Computed values

Compound & Space group & Method & Formation energy per atom [eV/atom] \\
\hline
trigonal Mg$_{3}$Si$_{2}$Se$_{6}$ & P$\bar{3}$1c, trigonal & r2SCAN+rVV10 & -1.03 \\